First-principles data

| Formula | Case | Method | Remark | Highest force resisting the escape of Zn from the surface [eV/Å] | Vertical rise Δz of Zn at maximum force [angstrom] | Polar emission angle as the Zn comes clear of the surface [°] | Lateral kinetic energy of the Zn atom as it clears the surface [eV] | Kinetic energy of the substrate when Zn clears the surface [eV] | Largest displacement of any substrate atom when the zinc atom breaks free of the surface [angstrom] |
|---|---|---|---|---|---|---|---|---|---|
| bare wurtzite ZnO(10-10) | recoil ejection of Zn from the surface, PKA: Zn, 3 Zn-O bonds to the surface, depth 0.34 Å below the highest atom, recoil energy 10.81 eV at polar angle 50° from the outward normal, random unblocked azimuth, 1.34 nm² cell, 0 K, single MD trajectory | r2SCAN molecular dynamics | may be off, as the trajectory didn't conserve energy well | 2.84 | 1.05 | 69 | 2.44 | 1.37 | 0.90 |